| compound | symmetry | method | result |
|---|---|---|---|
| Cr2MnCo intermetallic | Pmmm, No. 47 | r²SCAN | perceptual lightness L* 78; CIELAB a* 0.00; CIELAB b* (+ yellow, − blue) -3; C* value in CIELAB color space 3 |
| AcPt3Zn2 | P6/mmm | r²SCAN | Ac 6d PDOS at EF (states/eV/Ac atom) 0.48; Ac 5f PDOS at EF (states/eV/Ac atom) 0.13; Pt 5d PDOS at EF (states/eV/Pt atom) 0.16; Zn 3d PDOS at EF (states/eV/Zn atom) 0.011 |
| AcAgOSe | P4/nmm, No. 129 | r2SCAN + spin-orbit coupling | valence-band spin-splitting energy 0.00 meV; k-linear spin-splitting coefficient of the valence band 0.00 eV Å; conduction-band spin splitting 0.00 meV; spin-splitting coefficient αCB 0.00 eV Å |
| MnAu6Zn5 intermetallic | P2/m, No. 10 | r²SCAN | density of states at the Fermi energy including spin-orbit interaction 0.28 per eV per atom |
| In2RhS4 | Imma | r²SCAN | shear modulus of elasticity 26.0 GPa; Young's modulus 69.9 GPa; Poisson's ratio σ 0.35; crystal density 5.13 g/cm³; K 75.6 GPa; Ranganathan–Ostoja-Starzewski anisotropy index 0.80 |
| nickel ruthenium arsenide NiRu3As4 | Pm, No. 6 | r²SCAN | N(EF) 0.31 per eV per atom |
| MoCrAs2 | Imm2 | r²SCAN | Mo 4d PDOS at EF (states/eV/Mo atom) 0.68; Cr 3d PDOS at EF (states/eV/Cr atom) 0.36; As 4s PDOS at EF (states/eV/As atom) 0.013; As 4p PDOS at EF (states/eV/As atom) 0.094 |
| Ca2ScPd2 intermetallic | P4/mbm, No. 127 | r²SCAN | ε″ (interband, 3 eV) 9.1; ε″ (interband, 5 eV) 4.3 |
| rubidium thallium tin chloride RbTl2Sn2Cl7 | Imm2, No. 44 | r2SCAN+rVV10 | ΔE(VB1–VB2) 0.30 eV |
| C11H10BrN3O | P-1, No. 2 | r2SCAN+rVV10 | nitrogen 2p occupation number per atom 3.1; centre of gravity of the occupied N 2p states with respect to the top of the valence band -4.42 eV; bromine 4p occupation number per atom 5.0; centre of gravity of the occupied Br 4p states with respect to the top of the valence band -2.02 eV |
| tantalum vanadium boride Ta2VB4 | Immm, No. 71 | r²SCAN | K 293 GPa |
| NiRhIn2 intermetallic | P4/mmm, No. 123 | r²SCAN | unscreened plasma frequency 5.73 eV; √⟨v_F²⟩ 5.91 ×10⁵ m/s; ρ0λ product 9.58 ×10⁻¹⁶ Ω m²; lowest Drude plasma frequency 4.40 eV; max. plasma freq. 6.29 eV; product of resistivity and electron mean free path along the most favourable axis 7.88 ×10⁻¹⁶ Ω m² |